Simulation summary

Within r2SCAN, Tl2LiAgBr2Cl2 [Pmm2] is found to have a formation energy of -1.2 eV/atom. Ba2Y2O5 [C2/m] was studied in LDA (remark: doubtful: it includes the strain energy of another functional's geometry), where its formation energy equals -3.4 eV/atom. HoCu2In [Fm-3m] was studied in r2SCAN (remark: doubtful: it includes the strain energy of another functional's geometry), where its formation energy equals -0.3 eV/atom. Within PET-OMat-S (machine-learned potential), RuWPt4Al8 [C2/m] is found to have a formation energy of -0.8 eV/atom.